DFT results

With PBE0@PBE, we obtain for ordered Cd0.5Zn0.5S0.25Te0.75 (Cm) (in the unit cell of Mg2Zn2STe3) a theoretical band gap Eg of 2.06 eV.
With DFT (PBE), we obtain for ZnCd5SSe5 (Pm) (+3.6% [010] uniaxial strain) a theoretical band gap Eg of 0.48 eV.
Calculations on ordered Cd0.25Zn0.75S0.5Se0.5 (P3m1) (-1.2% equibiaxial strain in (0001)) with WC yield a theoretical band gap Eg of 0.65 eV.
With HSE06@PBE, we obtain for ordered InSe0.5S0.5 (P-6m2) a theoretical band gap Eg of 1.20 eV.
With DFT (PBEsol), we obtain for Pb4AuPdSb4 (C222) a theoretical band gap Eg of 0.00 eV.
Calculations on Ni2PF (R-3m) with DFT (LDA) yield a theoretical band gap Eg of 0.00 eV.
Measurements on TiRu (Pm-3m) find a band gap of 0 eV (B2, a metal, no gap). With DFT (PBEsol), we obtain for B2 TiRu (Pm-3m) a theoretical band gap Eg of 0.00 eV.
With DFT (PBE), we obtain for InSc2N3 (C2/m) ((001) biaxial strain, ε∥ = +1.6%, ε⊥ = 0) a theoretical band gap Eg of 0.84 eV.
With DFT (LDA), we obtain for ReTaS4 (P-3m1) (under 6 GPa) a theoretical band gap Eg of 0.00 eV.
With HSE06@PBE, we obtain for ordered In0.25Ga0.25Al0.5N (Cm) a theoretical band gap Eg of 3.08 eV.
Calculations on cubic manganese hexafluorozirconate with DFT (PBE) yield a theoretical band gap Eg of 2.61 eV.
When ScCu (Pm-3m) is measured, the band gap is 0 eV (CsCl type, a metal, no gap). With DFT (PBEsol), we obtain for B2 ScCu (Pm-3m) a theoretical band gap Eg of 0.00 eV.
With PBE+D3, we obtain for Cd2Mg2O3S (P4/mmm) a theoretical band gap Eg of 0.25 eV.
Calculations on Ga2AlNAs2 (P3m1) with PBEsol+D3(BJ) yield a theoretical band gap Eg of 0.00 eV.
Calculations on NbTaO5 (Pmn2_1) with HSE06@PBE yield a theoretical band gap Eg of 3.93 eV.
With hybrid DFT (HSE06), we obtain for Zn2AsBr (R3m) (+0.75% [11-20] uniaxial strain) (remark: doubtful: the step to a band edge, which was taken from another method's bands, may not hold here) a theoretical band gap Eg of 0.00 eV.
As measured, BaTiO3 (perovskite) has a band gap of 3.2 eV (approximate, undoped). Calculations on rhombohedral BTO with GW (G₀W₀@PBE) yield a theoretical band gap Eg of 3.91 eV.
With PBE0@PBE, we obtain for ordered Ga0.2Al0.8P (Imm2) (under 0.5 GPa) a theoretical band gap Eg of 2.88 eV.
Calculations on a sheet of Zr2SnPtSe8 with GFN1-xTB (tight binding) yield a theoretical band gap Eg of 0.17 eV.
Calculations on Ge2Sn2SeTe3 (P4/mmm) with WC yield a theoretical band gap Eg of 0.00 eV.
With DFT (PBEsol), we obtain for HgAg (P2_13) a theoretical band gap Eg of 0.00 eV.
With DFT (PBE), we obtain for ordered Mg0.5Zn0.5F2 (P-42_1m) a theoretical band gap Eg of 4.64 eV.
Measurements on unstrained ZnS (2H, P63mc) find a band gap of 3.91 eV (2 K, gap at Gamma). Calculations on wurtzite zinc sulphide (+1.5% [1-100] uniaxial strain) with HSE06@PBE yield a theoretical band gap Eg of 3.15 eV.
With DFT (PBEsol), we obtain for YIn3N4 (R-3m) a theoretical band gap Eg of 0.69 eV.